First-principles data

We ran PBEsol on r2SCAN geometries on interstitial Cd diffusion in titanium diboride (TiB$_2$) (P6/mmm, #191) (remark: not checked against measurements) and found that its migration barrier within the (001) plane is 2.71 eV, its migration barrier in all three dimensions is 3.06 eV, its true interstitial energy above the ground-state configuration on a host lattice site is 2.40 eV and its interstitial migration energy E$_m$ along a path that never takes a substitutional site is 0.31 eV.

When Ge migration by the vacancy mechanism in AuAl2 (Fm-3m) (on Al's site, paired with a vacancy of Al) is calculated with optB86b-vdW on r2SCAN geometries (remark: not checked against measurements; activation energies built on it missed their lab check), the migration barrier in all three dimensions is 0.93 eV and the highest saddle-point energy for solute jumps, relative to the most stable solute–vacancy pair is 0.90 eV.

We ran RPBE on diffusion of the Ni self-interstitial along the coincidence interface of Si-terminated NiSi2(111) with O-terminated α-quartz SiO2(0001) (7:4 lattice match, 19.1° rotation, strains of 2.4% and 2.4% in SiO$_2$) (remark: the same calculation in r2SCAN missed its lab check; an idealized interface) and found that its [$\bar{1}$01] migration barrier is 1.72 eV and its [1$\bar{2}$1] migration barrier is 1.72 eV.

When diffusion of the interstitial B along the Σ5 (310)[001] symmetric tilt grain boundary in fluorite CoSi2 is calculated with DFT-r2SCAN (remark: not checked against measurements; a path might leave an antisite behind), the [001] migration barrier is 1.76 eV and the [1$\bar{3}$0] migration barrier is 2.24 eV.

We ran PBEsol on r2SCAN geometries on Os migration by the interstitial mechanism in ZrN (Fm-3m) (remark: not checked against measurements) and found that its migration barrier in all three dimensions is 0.56 eV, its highest saddle-point energy along the Os diffusion path relative to bulk Os is 10.68 eV, its true interstitial energy above the ground-state configuration on a host lattice site is 0.00 eV and its interstitial migration energy E$_m$ along a path that never takes a substitutional site is 0.56 eV.

We ran RPBE on r2SCAN geometries on Pd migration by the interstitial mechanism in HfN (Fm-3m) (remark: not checked against measurements) and found that its migration barrier in all three dimensions is 1.20 eV, its highest saddle-point energy along the Pd diffusion path relative to bulk Pd is 9.37 eV, its true interstitial energy above the ground-state configuration on a host lattice site is 1.15 eV and its interstitial migration energy E$_m$ along a path that never takes a substitutional site is 0.05 eV.

When Ni diffusing by the vacancy mechanism in rhodium silicide (RhSi) (Pnma, #62) (substitutional on the Rh site, paired with a Rh vacancy, b < a < c setting) is calculated with optB86b-vdW on r2SCAN geometries (remark: not checked against measurements; activation energies built on it missed their lab check), the migration barrier E$_m$ (∥ [010]) is 2.58 eV, the upper bound on E$_m$ for in-plane migration in (001) is 3.03 eV, the upper bound on the 3D migration barrier is 3.13 eV and the highest saddle-point energy for solute jumps, relative to the most stable solute–vacancy pair is 2.58 eV.

When Ir migration by the vacancy mechanism in W2C (P-31m) (on W's site, paired with a vacancy of W) is calculated with PBEsol on r2SCAN geometries (remark: not checked against measurements; activation energies built on it missed their lab check), the migration barrier E$_m$ (∥ [001]) is 2.94 eV, the upper bound on the 3D migration barrier is 3.17 eV and the highest saddle-point energy for solute jumps, relative to the most stable solute–vacancy pair is 2.18 eV.

When Li migration by the vacancy mechanism in PtAl2 (Fm-3m) (on Al's site, paired with a vacancy of Al) is calculated with PBEsol on r2SCAN geometries (remark: not checked against measurements; activation energies built on it missed their lab check), the migration barrier in all three dimensions is 0.90 eV and the highest saddle-point energy for solute jumps, relative to the most stable solute–vacancy pair is 0.22 eV.

We ran RPBE on r2SCAN geometries on Au diffusing by the vacancy mechanism in AlSc (Pm$\bar{3}$m, #221) (substituting for Sc, as a complex with a vacant Sc site) (remark: not checked against measurements; the whole cell distorts, so it may depend on the cell's size; an upper bound; activation energies built on it missed their lab check) and found that its migration barrier in all three dimensions is 1.09 eV and its highest saddle-point energy for solute jumps, relative to the most stable solute–vacancy pair is 0.71 eV.

When diffusion of the pair of substitutional Sn and a vacancy on Cu sites along the (211) twin boundary in θ-CuAl2 is calculated with DFT-r2SCAN (remark: not checked against measurements; the defect's lowest form includes an antisite, and might come apart; a path might leave an antisite behind; a lower path may exist), the [01$\bar{1}$] migration barrier is 1.65 eV, the in-plane migration barrier perpendicular to [01$\bar{1}$] is 1.65 eV, the minimum migration barrier over directions, relative to the bulk value is 0.33 eV and the migration barrier in the easiest direction minus the bulk's, plus the segregation energy is -0.32 eV.

We ran PBEsol on r2SCAN geometries on Hf diffusing by the vacancy mechanism in titanium disilicide (TiSi$_2$) (Cmcm, #63) (replacing titanium, paired with a titanium vacancy, with a < c < b) (remark: not checked against measurements; activation energies built on it missed their lab check) and found that its migration barrier E$_m$ (∥ [001]) is 5.73 eV, its upper bound on E$_m$ for in-plane migration in (010) is 6.41 eV and its highest saddle-point energy for solute jumps, relative to the most stable solute–vacancy pair is 5.40 eV.

When diffusion of the pair of substitutional O and a vacancy on N sites along the Σ3 (112)[1-10] symmetric tilt grain boundary in rock-salt TiN is calculated with DFT-r2SCAN (remark: not checked against measurements), the [1$\bar{1}$0] migration barrier is 2.63 eV, the [11$\bar{1}$] migration barrier is 3.93 eV, the minimum migration barrier over directions, relative to the bulk value is -0.77 eV and the migration barrier in the easiest direction minus the bulk's, plus the segregation energy is -1.93 eV.

When interstitial Hf diffusion in N$_6$Ta$_5$ (P6$_3$/mcm, #193) is calculated with RPBE on r2SCAN geometries (remark: not checked against measurements; a lower path may be missing; may be a little too low, as the path may rely on the cell's periodic images), the migration barrier within the (001) plane is 5.06 eV, the upper bound on the 3D migration barrier is 6.34 eV, the highest saddle-point energy along the Hf diffusion path relative to bulk Hf is 5.26 eV and the interstitial migration energy E$_m$ along a path that never takes a substitutional site is 14.06 eV.

When Pd diffusing by the vacancy mechanism in ruthenium aluminide (RuAl) (Pm$\bar{3}$m, #221) (starting from Pd_Al + V_Al, lowest-energy pair with Pd moved to the Ru site) is calculated with PBEsol on r2SCAN geometries (remark: not checked against measurements; a structure wasn't relaxed in its final electronic state; a lower, disordered structure isn't counted; an upper bound; activation energies built on it missed their lab check), the migration barrier in all three dimensions is 3.40 eV and the highest saddle-point energy for solute jumps, relative to the most stable solute–vacancy pair is 1.19 eV.

When interstitial Cd diffusion in dititanium nitride (Ti$_2$N) (P4$_2$/mnm, #136) is calculated with RPBE on r2SCAN geometries (remark: not checked against measurements), the migration barrier E$_m$ (∥ [001]) is 0.29 eV, the migration barrier in all three dimensions is 2.09 eV and the highest saddle-point energy along the Cd diffusion path relative to bulk Cd is 6.59 eV.

When Zr migration by the vacancy mechanism in Mo2C (Pbcn) (on Mo's site, paired with a vacancy of Mo, axes a < c < b) is calculated with RPBE on r2SCAN geometries (remark: not checked against measurements; activation energies built on it missed their lab check), the migration barrier within the (010) plane is 2.59 eV, the upper bound on the 3D migration barrier is 2.64 eV and the highest saddle-point energy for solute jumps, relative to the most stable solute–vacancy pair is 1.66 eV.

When interstitial Hf diffusion in wurtzite beryllium oxide (P6$_3$mc, #186) (path: the lowest for long-range travel within one plane, charge +4) is calculated with DFT-HSE06 (remark: not checked against measurements), the E$_m$ is 2.11 eV.

When interstitial Mg diffusion in CNTi$_2$ (I4$_1$/amd, #141) (ordered phase of the alloy) is calculated with optB86b-vdW on r2SCAN geometries (remark: not checked against measurements), the migration barrier E$_m$ (∥ [100]) is 1.08 eV, the migration barrier in all three dimensions is 1.37 eV and the highest saddle-point energy along the Mg diffusion path relative to bulk Mg is 9.75 eV.

When K migration by the vacancy mechanism in RuSi (Pm-3m) (on Ru's site, paired with a vacancy of Ru) is calculated with PBEsol on r2SCAN geometries (remark: not checked against measurements; an upper bound; activation energies built on it missed their lab check), the migration barrier in all three dimensions is 3.41 eV and the highest saddle-point energy for solute jumps, relative to the most stable solute–vacancy pair is 0.14 eV.

We ran DFT-PBEsol on Be migration by the interstitial mechanism in anatase TiO2 (I41/amd) (path: the lowest for long-range travel, charge +2) (remark: not checked against measurements) and found that its E$_m$ is 1.14 eV, its migration volume ΔV$_m$ = ∂E$_m$/∂P is -1.3 Å³, its strain derivative of the migration barrier for biaxial strain in the (001) plane (tensile positive) is -138 meV/%, its lowest (signed) strain coefficient of the migration energy among orientations, under uniaxial tension along [100] is -90 meV/% and its maximum strain derivative of the migration barrier over orientations, uniaxial stress along [100] (tensile strain positive) is -24 meV/%.

We ran DFT-PBEsol on diffusion of the pair of substitutional B and a vacancy on Si sites along the (103)[010] symmetric tilt grain boundary in C11b MoSi2 (remark: not checked against measurements) and found that its [010] migration barrier is 1.21 eV, its [$\bar{3}$01] migration barrier is 2.16 eV, its minimum migration barrier over directions, relative to the bulk value is 0.60 eV and its migration barrier in the easiest direction minus the bulk's, plus the segregation energy is -1.43 eV.

When Cd diffusing by the vacancy mechanism in AlIr (Pm$\bar{3}$m, #221) (substituting for Al, as a complex with a vacant Al site) is calculated with optB86b-vdW on r2SCAN geometries (remark: not checked against measurements; activation energies built on it missed their lab check), the migration barrier in all three dimensions is 2.14 eV and the highest saddle-point energy for solute jumps, relative to the most stable solute–vacancy pair is 2.14 eV.

When diffusion of the Al self-interstitial along the (01-12) twin boundary in corundum Al2O3 (charge +3) is calculated with DFT-r2SCAN (remark: this method missed its lab check; no finite-size charge correction), the [2$\bar{1}$$\bar{1}$0] migration barrier is 2.79 eV, the [01$\bar{1}$$\bar{1}$] migration barrier is 2.20 eV and the minimum migration barrier over directions, relative to the bulk value is 0.79 eV.